compound & system & functional & remark & result \\
\hline
Al on the Zr sublattice at the 180° domain boundary on (010) in polar orthorhombic ZrO$_2$ (Pca2_1, No. 29) & defect of charge -1 at (0, 0, 0) in paraelectric parent coordinates, one per 54 Å² of wall, tetragonal pattern unreversed, polar layers unshifted & PBEsol on r2SCAN+rVV10 geometries & not checked against measurements; uncorrected for its images' field, which can attract the wall & abs(E$_{domain}$ 1 − E$_{domain}$ 2) of the defect 0.000 eV \\
aqueous C2H5O7P2³⁻ & singlet, closed by a hydrogen bond from an acidic OH to another of its oxygens, protonated at alcohol O and phosphoryl O; ligand, in any protonation state: 1-hydroxyethane-1,1-diphosphonate & B3LYP-D4/C-PCM with no outer waters & - & harmonic frequency of the highest-energy normal mode 3608 cm⁻¹ \\